{"formula": "OsRuLaSi2", "sg": "Cmme", "xc": "DFT (r2SCAN)", "calculated density [g/cc]": 9.01, "energy relative to the most stable decomposition products [meV/atom]": -2, "cohesive energy [eV per atom]": 6.39, "density of states at the Fermi energy [per eV per atom]": 0.39}
{"formula": "Ga2MgSb2Te", "sg": "Imm2", "xc": "r2SCAN+rVV10", "compression modulus [GPa]": 48}
{"formula": "SrCaSiO4", "sg": "P21/c", "xc": "r2SCAN+rVV10", "G-modulus [GPa]": 45, "Young's modulus E [GPa]": 117}
{"formula": "Sn2CuPd5", "sg": "Pbam", "xc": "DFT-PBEsol", "G-modulus [GPa]": 56, "Young's modulus E [GPa]": 151}